Calculated properties

When C₈H₉BrN₂O₃ (P1̄, #2) is calculated with HSE06+D3 (remark: doubtful), the mean electron effective mass is 4.06 m_e.

When Sr2CaB6O12 (R-3) (on the lattice of Ba2CaB6O12) is calculated with WC, the mean electron effective mass is 0.56 m_e.

When SrHOCl (P63mc) is calculated with PBEsol, the mean electron effective mass is 0.40 m_e.

When calcium peroxide (C2/c, #15) is calculated with PBEsol (remark: doubtful), the mean electron effective mass is 0.96 m_e.

When SrGe2Te3 (P-3m1) is calculated with r2SCAN+rVV10, the mean electron effective mass is 0.21 m_e.

When K₂TeO₂F₄ (I4/m, #87) (same cell size and shape as Rb₂TeO₂F₄) is calculated with mBJ, the mean electron effective mass is 2.86 m_e.

We ran MGGAC on ScInS₂ (P6₃/mmc, #194) ((101̄0) plane strained biaxially by +0.5%) and found that its mean electron effective mass is 0.43 m_e.

When Li₂ZnBr₂I₂ (P1, #1) (+2% [010] uniaxial strain, lateral dimensions fixed) is calculated with r2SCAN, the mean electron effective mass is 0.42 m_e.

We ran r2SCAN on tantalum pentoxide (Pbam, #55) (+2% [100] uniaxial strain, lateral dimensions fixed) and found that its mean electron effective mass is 0.73 m_e.

We ran GFN1-xTB (tight binding) on W₄S₃Se₅ (Pm, #6) ((001) plane strained biaxially by -0.8%) (remark: doubtful: it relaxed to a cell whose proportions differ from the given one's by over 8%) and found that its mean electron effective mass is 0.60 m_e.

We ran HSE06 on SbInF₆ (R3̄, #148) (remark: doubtful: it relaxed to a cell whose proportions differ from the given one's by over 8%) and found that its mean electron effective mass is 0.51 m_e.

When Pb₅Se₄Te (I4/m, #87) is calculated with r2SCAN, the mean electron effective mass is 0.15 m_e.

We ran MS-B86bl on strontium plumbate (R3̄c, #167) and found that its mean electron effective mass is 0.52 m_e.

We ran HSE06 on Mg₄Sn₂S₃Se₃ (Cm, #8) (remark: doubtful) and found that its mean electron effective mass is 0.31 m_e.

We ran PBEsol on La₂ScAlO₆ (C2/m, #12) and found that its mean electron effective mass is 0.95 m_e.

When Mo2VReTe8 (Imm2) (+2% biaxial strain in the (010) plane) is calculated with r2SCAN+rVV10 (remark: doubtful: the gap is so narrow that the bands may be inverted), the mean electron effective mass is 1.56 m_e.

We ran PBEsol on KAuCdS₂ (P2/c, #13) (+1% [100] uniaxial strain, lateral dimensions fixed) and found that its mean electron effective mass is 0.41 m_e.

When Cs₂La₂TeSe₃ (P3m1, #156) ((112̄0) plane strained biaxially by +1%) is calculated with HSE06 (remark: doubtful), the mean electron effective mass is 0.55 m_e.

When C₈H₆I₄ (P1̄, #2) is calculated with r2SCAN+D4 (remark: doubtful), the mean electron effective mass is 5.66 m_e.

When SiC₂N₄ (Pn3̄m, #224) ((001) plane strained biaxially by +1%) is calculated with vdW-DF2, the mean electron effective mass is 0.82 m_e.

When K5CuAs2 (R-3m) is calculated with sX-LDA, the mean electron effective mass is 0.17 m_e.

When 2H-YCuO2 (P63/mmc) (+2.4% biaxial strain in the (10-10) plane, other dimensions held) is calculated with LAK, the mean electron effective mass is 0.74 m_e.

When α-krypton difluoride (at 0.5 GPa) is calculated with GLLB-SC (remark: doubtful: the differences between the cells may be largely numerical noise or rounding), the mean electron effective mass is 1.68 m_e.

We ran PBEsol on H6InGaN2F6 (Cm) and found that its mean electron effective mass is 0.55 m_e.